Simulation summary

r2SCAN meta-GGA predicts that Hf2Pt9Ga [P4/mmm] has a volume-normalized absorption cross section of a small nanosphere in water (400–700 nm) of 8.1 μm²/μm³ and a volume-normalized absorption cross section of a small nanosphere in water (700–1350 nm) of 2.5 μm²/μm³.
r2SCAN meta-GGA gives Ag2Au [I4/mmm, #139] a volume-normalized absorption cross section of a small nanosphere in water (400–700 nm) of 44 μm²/μm³ and a volume-normalized absorption cross section of a small nanosphere in water (700–1350 nm) of 0.66 μm²/μm³.
r2SCAN meta-GGA predicts that BaAgAl [C2/m] has a volume-normalized absorption cross section of a small nanosphere in water (400–700 nm) of 19 μm²/μm³ and a volume-normalized absorption cross section of a small nanosphere in water (700–1350 nm) of 6.5 μm²/μm³.
r2SCAN meta-GGA gives PtSn8Y4 [Pmm2, #25] a volume-normalized absorption cross section of a small nanosphere in water (400–700 nm) of 14 μm²/μm³ and a volume-normalized absorption cross section of a small nanosphere in water (700–1350 nm) of 5.7 μm²/μm³.
r2SCAN+rVV10 predicts that MnVS4 [P2/m] has a volume-normalized absorption cross section of a small nanosphere in water (400–700 nm) of 13 μm²/μm³ and a volume-normalized absorption cross section of a small nanosphere in water (700–1350 nm) of 5.8 μm²/μm³.
r2SCAN meta-GGA predicts that Ag4Ca2Sr3 [C2/m, #12] has a volume-normalized absorption cross section of a small nanosphere in water (400–700 nm) of 55 μm²/μm³ and a volume-normalized absorption cross section of a small nanosphere in water (700–1350 nm) of 5.5 μm²/μm³.
r2SCAN meta-GGA gives CaLa7 [Fm-3m] a volume-normalized absorption cross section of a small nanosphere in water (400–700 nm) of 15 μm²/μm³ and a volume-normalized absorption cross section of a small nanosphere in water (700–1350 nm) of 3.3 μm²/μm³.
r2SCAN meta-GGA predicts that GaSm [Cmcm, #63] has a volume-normalized absorption cross section of a small nanosphere in water (400–700 nm) of 17 μm²/μm³ and a volume-normalized absorption cross section of a small nanosphere in water (700–1350 nm) of 7.3 μm²/μm³.